First-principles data

Crystal & Space group & Case & Method & Remark & Result \\
\hline
the reaction Si2Cl6* → 2 SiCl3* on Si-terminated NbSi2(10-12) precovered with 16.9 Nb per nm² & - & 1.53 nm² cell & r2SCAN+rVV10//rev-vdW-DF2 & the same calculation in rev-vdW-DF2 missed its lab check on clean surfaces' barriers; the surface itself rearranges; the layer rearranges into a lower form than its reference; the layer is metastable; only an estimate, as no saddle converged; a reactant or product has no intact minimum & E_a,app (from the gas-phase reactant) -1.87 eV \\
zinc-blende InP & F-43m & Mg on In's site next to P on In's site, charge -1, C1 symmetry, local vibrational mode: the 3rd highest of 14 found about its light atoms & r2SCAN meta-GGA & further local modes may be missing & ν_harm 370 cm⁻¹; harmonic frequency calculated in the 64-atom host supercell with one k-point 374 cm⁻¹; harmonic mode frequency ω (defect Mg as ²⁶Mg instead of ²⁴Mg) 364 cm⁻¹ \\